DFT results

r2SCAN gives Ba6Au5Ge in Cmmm, no. 65 a mean Bader effective charge QB of Ba of 1.24 e, a mean Bader effective charge QB of Au of -1.17 e and a mean Bader effective charge QB of Ge of -1.56 e. r2SCAN predicts that Ag2Sn2Bi in P4/mbm, no. 127 has a magnitude of the Bi quadrupole coupling constant of 37.5 MHz and a maximum bismuth nuclear quadrupole resonance (NQR) frequency of 6.26 MHz.